Simulation summary

low-density a-InGaZnO4 model with ρ = 4.75 g·cm⁻³, O atom (bonded to 1 In and 2 Zn; 2.62 Å from the defect) at interstitial H (charge -1; as a hydroxyl; nearest metals Ga at 2.5 Å, Zn at 2.5 Å, Ga at 2.9 Å, Zn at 2.9 Å and Zn at 3.2 Å); HSE06 on r2SCAN geometries (remark: such values missed their lab check; a learned potential made the glass; metals trap two of the electrons, and in HSE06 such forms are almost never as stable as charge +1; includes a lasting rearrangement of the glass); oxygen-17 quadrupolar coupling C_Q: -4.43 MHz
a-InGaZnO (In:Ga:Zn = 1:1:2), O atom (bonded to 2 Ga and 1 Zn; 3.73 Å from the defect) at interstitial H (charge -1; as H on metal; nearest metals Ga at 1.6 Å, Zn at 2.1 Å, Ga at 2.6 Å, Zn at 2.7 Å and Ga at 3.1 Å); LAK on r2SCAN geometries (remark: such values missed their lab check; a learned potential made the glass; usually not the lowest form at this charge); oxygen-17 quadrupolar coupling C_Q: 5.09 MHz
amorphous In-Ga-Zn oxide (In:Ga:Zn = 1:3:6), O atom (bonded to 1 In, 1 Ga and 1 Zn at 1.80 to 2.11 Å), defect-free, quenched sample 1; r2SCAN (remark: such values missed their lab check; a learned potential made the glass); oxygen-17 quadrupolar coupling C_Q: 5.73 MHz; η (EFG): 0.34
am-In2O3, O atom (bonded to 4 In at 2.08 to 2.54 Å), melt-quench model no. 1, without defects; r2SCAN with semicore states (remark: such values missed their lab check; a learned potential made the glass); oxygen-17 quadrupolar coupling C_Q: -2.75 MHz